Calculated properties

dissociation of adsorbed MoF6 into adsorbed MoF5 and F on the Mo-covered, Si-terminated Mo3Si(110) surface (17.7 Mo nm⁻²), 1.35 nm² of surface per periodic cell
functional: harmonic transition-state theory on rev-vdW-DF2
remark: this method missed its lab check on clean surfaces' barriers; no saddle, as the path falls straight to the products; may be too fast, as any rise to the separated fragments isn't counted
log10 of the reactive sticking coefficient at 300 °C: 0.0

O interstitial near the m-HfO2(001)/a-SiO2 interface, 2.2 Å into the monoclinic HfO2 from interface 1, bonded to 2 Hf + 1 O at charge +2, bonded to 2 Hf + 1 Si at charge -2
functional: HSE
remark: one site in one model; the defect moves or rebonds away from this site; its depth differs with its charge
total spin moment in charge state -1: 1 μB
O–Si bond length, the shortest bond of the O atom, in charge state -1: 1.600 Å
net atomic charge on the O atom from IAO population analysis, charge state -1: -0.88 e
Hirshfeld spin on the main spin-bearing atom, O, q = -1: 0.53 μB

reaction Al(C2H5)2(dmap)* → Al(C2H5)(dmap)* + C2H5* on Al-terminated θ-CuAl2(001), dmap: 1-dimethylamino-2-propoxide
functional: harmonic transition-state theory on rev-vdW-DF2
remark: this method missed its lab check on barriers
200 °C forward rate constant, log10(k/s⁻¹): 7.4
300 °C forward rate constant, log10(k/s⁻¹): 8.3
400 °C forward rate constant, log10(k/s⁻¹): 9.0
log10(k_rev/s⁻¹) at 300 °C, per site at unit coverages: 6.3
log10 of the reactive sticking coefficient at 300 °C: 0.0

polar Pca2₁ phase of Hf0.75Zr0.25O2 with 12.5 cat.% Gd and compensating vacancies on 3.12% of O sites, zero stress, single Hf21Zr7Gd4O62 SQS cell, homogeneous polarization switching with polar and spacer layers interchanged
functional: HSE06 on r2SCAN+rVV10 geometries
remark: not checked against measurements
switching barrier Eb: 44.9 meV per formula unit